Computed values

Compound & Case & Theory & Remark & Electron energy at which the ionization cross section peaks [eV] \\
\hline
gaseous GaMe2(StBu) & name: (tert-butanethiolato)dimethylgallium & binary-encounter-Bethe (BEB) theory on G0W0 levels//ωB97X-D3(BJ) & not checked against measurements & 70 \\